Simulation summary

Compound & Space group & System & Functional & Work function [eV] \\
\hline
orthorhombic Ti$_2$VSi$_2$Ge(1 0 0) surface & Cmmm, orthorhombic & film 10.6 angstroms in thickness & LDA & 4.2 \\
monoclinic Au$_3$GaSn(0 0 1) surface & P2$_1$/m, monoclinic & film 8.6 angstroms in thickness & GGA-PBEsol & 4.3 \\
monoclinic Y$_3$Sc$_7$(1 1 0) surface & C2/m, monoclinic & film 9.0 angstroms in thickness & HSE & 2.9 \\
Pd2Au2Al & I4/mmm & (110) surface, 8.2 Å film & mBEEF & 5.0 \\
rhombohedral CoNi$_2$Al$_4$(0001) surface & R-3m, rhombohedral & film 6.5 angstroms in thickness & r²SCAN+rVV10 & 4.6 \\
rhombohedral Nb$_3$PdS$_6$(11-20) surface & R-3, rhombohedral & film 11.6 angstroms in thickness & HSE & 5.4 \\
rhombohedral Hf$_3$VTe$_8$ & R-3m, rhombohedral & freestanding sheet, 2-layer & rev-vdW-DF2 & 5.1 \\
Pd$_3$Cu & - & (0001)-cut slab, thickness ≈ 9 Å & r²SCAN & 5.1 \\